Computed values

orthorhombic zinc silicon nitride (Pna21), temperature: 300 by Boltzmann equation in r²SCAN -> average lattice thermal conductivity at 300 K (r2SCAN) 55.5 W/m·K, worst-direction phonon thermal conductivity kph at 300 K (Boltzmann transport, r2SCAN) 51.23 W/m·K, ratio of κL in the most conductive direction to that in the least conductive at 300 K (Boltzmann transport, r²SCAN) 1.17, mean fractional phonon linewidth at T = 300 K from r²SCAN Boltzmann transport calculations 0.76 %, wave-like tunneling fraction of the lattice thermal conductivity at 300 K from the Boltzmann transport equation with r2SCAN 0.40 %
Al2S3 (aluminium sulfide) (Pna21) by DFT (r2SCAN) -> crystallographic density Dx 2.73 g/cm³, E_hull (compound itself excluded from the hull) 60 meV/atom, cohesive energy per atom 4.39 eV per atom; vs experiment: Al2S3 (P61): cohesive energy 4.59 eV per atom (heats of formation); Al2S3 (hexagonal, P63mc): density 2.37 g/cm³
LiSi2As3 (Cmc21), temperature: 300 by r²SCAN+rVV10 -> largest eigenvalue of κ_lat (r2SCAN, phonon BTE, T = 300 K) 15.39 W/m·K, mean κ_lat at 300 K with no phonon–isotope scattering (r2SCAN phonon BTE) 14.22 W/m·K, four-phonon scattering rate of heat-carrying phonons normalized to their total rate at 300 K (Boltzmann equation, r2SCAN functional) 13.5 %, mean free path above which phonons carry half of the heat at 300 K (Boltzmann transport, r²SCAN) 77.6 nm, κ_lat along the a axis at 300 K from the phonon Boltzmann equation in r2SCAN 13.50 W/m·K, lattice thermal conductivity along the b axis at 300 K (BTE, r2SCAN) 13.44 W/m·K
Ta9WRe3Ru2 (I4mm) by DFT (r2SCAN) -> average volume per atom 16.5 Å³/atom